Computed values

| crystal | space group | case | theory | result |
|---|---|---|---|---|
| B3 Ba5 F1 O9 | #8 | - | DFT-r2SCAN | mean distance from the Ba site to its 6 nearest neighbours 2.706 Å |
| BaNb5O8 | P4/m | +0.75% biaxial strain in the (001) plane | DFT-HSE06 | calculated band gap 0.00 eV |